When a C atom (bonded to 2 H, C and In) of gaseous (3-dimethylaminopropyl)dimethylindium (InMe2(dmp)) (isolated molecule) is calculated with RPBE ΔSCF on r²SCAN+rVV10 geometries (remark: its lab check passed, but lacked some of these elements), the C 1s binding energy (referenced to the vacuum level, calibrated to one measured line) is 288.77 eV and the shift in C 1s core ionisation energy relative to carbon attached to 4 H in CH₄ gas is -2.07 eV.
We ran LC-ωPBE-D3(BJ)/SMD//B3LYP-D4 with no outer waters and a literature proton hydration energy on the aqueous deprotonation with ligand loss [Cu(C₆H₅O₂)(H₂O)₃]⁺ → [Cu(C₆H₄O₂)(H₂O)₂] + H₂O + H⁺ (ligand, in any protonation state: catecholate) (remark: the same calculation in ωB97M-V/SMD missed its lab check; the method's mean absolute error on like measurements is 4.1 log units; a ligand is largely a radical, so the oxidation state is only formal) and found that its negative base-10 logarithm of the acid dissociation constant at 25 °C is 4.7.
When the Cl⁻ + WH⁺ ion-pair channel of gas-phase WHCl under electron impact is calculated with r²SCAN-D4//ωB97X-D3(BJ) (remark: not checked against measurements), the thermochemical reaction threshold ΔE(0 K) is 9.03 eV.
When gaseous ZrCp(OH)3⁺ (doublet, cation of: (cyclopentadienyl)trihydroxozirconium) is calculated with ωB97X-D3(BJ), the Hirshfeld charge q(Zr) is 0.84 e, the Hirshfeld partial charge on the cyclopentadienyl (Cp) ligand is 0.60 e, the lowest net charge (Hirshfeld) on an individual hydroxido ligand is -0.15 e, the maximum Hirshfeld charge among the hydroxo ligands is -0.14 e, the integrated spin density on the Zr atom (Hirshfeld partitioning) is 0.04 and the Hirshfeld spin population of the cyclopentadienyl (Cp) group is 0.88.